Calculated properties

compound & symmetry & method & result \\
\hline
monoclinic LiAg₆Cd & C2/m, #12 & r2SCAN & bulk modulus B 86 GPa \\
monoclinic Sr₃In₄Al₂ & Cm, #8 & r2SCAN & magnetization M 0.00 Bohr magnetons per atom \\
tetragonal CsNb₄O₅F & P4/mmm, #123 & G0W0 from r²SCAN & G0W0 band narrowing at the Fermi level (r2SCAN starting point) -2 %; G0W0 occupied bandwidth (r2SCAN starting point) 10.76 eV; Z(E_F) from r2SCAN-based G0W0 0.632 \\
trigonal ZrNb₂C₃ & P-3m1, #164 & r2SCAN & bulk modulus B 284 GPa \\